First-principles data

tetragonal Ca2Pd5Au2In in P4/mbm, #127 by r²SCAN => N(EF) 0.32 per eV per atom